DFT results

## α-cristobalite SiO₂(101) slab bearing 4.9 NH₂ per square nanometer of surface, band of the N-H stretch of weakly hydrogen-bonded NH2 bonded to Hf and Si (the lower in wavenumber of 2 such; one mode per cell) at the reacting site after the step N-H* + Hf(NEtMe)4 → N-Hf(NEtMe)3* + HNEtMe, 1.6 nm² cell
PBEsol results
remark: one of several forms of this termination; the product may have lower forms
mean bond distance of the stretching bonds: 1.046 Å